First-principles data

Task: estimate the optB88-vdW result for an ultrathin sheet of Sn₂TiZrS₈ (in-plane ε_xx = ε_yy = +2%).
Answer: electron affinity 6.76 eV